Computed values

Sc2CuAl8 in #123 / DFT (r2SCAN) / mean atoms-in-molecules (AIM) basin volume for Sc: 11.5 Å³ / mean atoms-in-molecules (AIM) basin volume for Cu: 26.5 Å³ / mean atoms-in-molecules (AIM) basin volume for Al: 16.8 Å³
C26H32N2O2 in P1 / r²SCAN+rVV10 / mean atoms-in-molecules (AIM) basin volume for C: 9.4 Å³ / mean atoms-in-molecules (AIM) basin volume for H: 6.8 Å³ / mean atoms-in-molecules (AIM) basin volume for O: 13.3 Å³ / mean atoms-in-molecules (AIM) basin volume for N: 17.1 Å³
Ba2SrSb2 in #127 / r²SCAN+rVV10 / mean atoms-in-molecules (AIM) basin volume for Ba: 30.3 Å³ / mean atoms-in-molecules (AIM) basin volume for Sr: 27.7 Å³ / mean atoms-in-molecules (AIM) basin volume for Sb: 55.4 Å³
AgSbF6 in Fm-3m / DFT (r2SCAN) / mean atoms-in-molecules (AIM) basin volume for Ag: 20.4 Å³ / mean atoms-in-molecules (AIM) basin volume for Sb: 8.3 Å³ / mean atoms-in-molecules (AIM) basin volume for F: 16.6 Å³